CoPtH(101) slab (P4/mmm) | r²SCAN | surface energy per unit area 0.60 J m-2
perovskite-type YRh3B(310) slab (Pm-3m) | GGA-PBEsol | surface energy per unit area 2.51 J m-2
NaYS2(10-17) slab (R-3m) | r2SCAN+rVV10 | surface energy per unit area 0.68 J m-2
mixed-valence perovskite CsAuI3(211) slab | r2SCAN+rVV10 | surface energy per unit area 0.23 J m-2